Q: What does r²SCAN give for B12 Sr1 Y1 (space group P4/mmm, tetragonal)?
A: The reflectivity for light of wavelength 450 nm is 28 %, the reflectivity for light of wavelength 550 nm is 20 %, the reflectivity for light of wavelength 633 nm is 13 % and the reflectivity for light of wavelength 650 nm is 12 %.

Q: What does r²SCAN+rVV10 give for Ag6TaVS8 (space group P-4m2)?
A: The ΔE_hull is 46 meV per atom, the cohesion energy is 4.02 eV atom⁻¹, the mass density is 4.43 g/cc and the formation energy with SOC is -0.463 eV atom⁻¹.